crystal	space group	system	theory	near-Fermi-level density of states (DOS, window half-width ≈ 0.2 eV) [states/eV per atom]
Pt	Fm-3m	(001) surface, 4.0 Å film	GGA-PBE	1.942
intermetallic MoIr3	Pm-3m	(111) surface, 8.9 Å film	GGA-PBE	0.704
ordered Ba0.5Sr0.5Si2	I-4m2	-	vdW-DF-cx	0.287
ZrMoIr2Si2	Pmc21	(010) surface, 7.2 Å film	r2SCAN+rVV10	0.779
intermetallic CuAu	C2/m	-	PBE+D3(BJ)	0.306
CdIn	P4/nmm	-	GGA-PBEsol	0.395
tantalum niobium tungsten carbide Ta2Nb3WC6	C2/m	(100) surface, 14.1 Å film	r²SCAN	0.349
WMo	Cmmm	(100) surface, 9.4 Å film	GGA-PBE	1.001